DFT results

Mo at the Hf position in zircon-type hafnium orthosilicate was studied in DD-RSH-CAM (remark: less sure for a partly filled d or f shell; the carriers may be the host's own; a charge may not be stable), where its (1-/4-) thermodynamic transition level above the valence band edge equals 7.93 eV and its (1-/4-) thermodynamic transition level below the conduction band edge equals 0.94 eV. the reaction iPr-dad* → CH3CH(CH2)NCHCHNCH(CH3)CH3* + H* on Ni-terminated δ-Ni2Si(100) (axes b < a < c) (iPr-dad: 1,4-diisopropyl-1,4-diazabutadiene) was studied in harmonic transition-state theory on rev-vdW-DF2 (remark: this method missed its lab check on barriers), where its log10(k1/s⁻¹), forward step, T = 200 °C equals 0.9, its log10(k1/s⁻¹), forward step, T = 300 °C equals 2.9, its log10(k1/s⁻¹), forward step, T = 400 °C equals 4.3, its log10 of the reverse reaction rate per site in s⁻¹ at unit coverages and 300 °C equals 8.4 and its log10 γ at 300 °C, γ = reaction probability per gas-surface collision equals 0.0. A Zn atom (with a share of the trapped electrons; neighbours O at 1.92 and 1.94 Å; nearest metal Zn at 2.39 Å; 1.74 Å from the defect) at an O vacancy holding one H (charge -1; as H on metal; the missing O was bonded to 1 In and 3 Zn; nearest metals Zn at 1.5 Å, Zn at 1.7 Å, Zn at 1.8 Å, Zn at 2.6 Å and Zn at 2.9 Å) in amorphous indium-zinc oxide (1:3 In:Zn) was studied in HSE06 ΔSCF on r²SCAN geometries (remark: not checked against measurements; a learned potential made the glass; metals trap two of the electrons, and in HSE06 such forms are almost never as stable as charge +1; without the cell's charged background, about 0.2 eV higher per unit of positive charge), where its core-electron binding energy shift ΔCEBE of Zn 2p from the Zn mean in the defect-free film equals 0.47 eV. Within DFT (r2SCAN), a suspended 1.26 nm diameter [110]-oriented nanowire of tungsten silicide (I4/mmm) (longitudinal transport at 300 K, one 42-atom W14Si28 unit per period) (remark: not checked against measurements; magnetic here, unlike the bulk, perhaps spuriously; functionals differ widely on its moments; its moments gain little, and may vanish with more k-points; the k-mesh may miscount a channel) is found to have a ballistic Landauer conductance at μ − EF = -0.2 eV of 2.29 G₀, a ballistic Landauer conductance at μ − EF = -0.1 eV of 2.43 G₀, a ballistic Landauer conductance at μ − EF = +0.1 eV of 3.46 G₀ and a ballistic Landauer conductance at μ − EF = +0.2 eV of 3.61 G₀.